Simulation summary

Within r²SCAN, Nb4Mn5Ge3 (C2/m) is found to have a G of 101 GPa and a Young's modulus of 243 GPa.